Task: estimate the r2SCAN meta-GGA result for Cu Σ11(332) GB + O_i (site 1) + S_Cu (tight site).
Answer: segregation energy per defect -0.5 eV and excess volume 0.841 Å